First-principles data

PBE gives Na4BaS2I2 (P4/mmm) a volume of 35.2 Å3/atom.